{"formula": "orthorhombic Pt₅Al(010) slab", "sg": "Cmmm, No. 65", "case": "5.8 Å film", "xc": "DFT-PBEsol", "DOS near EF (about ±0.2 eV) [states/eV per atom]": 0.868}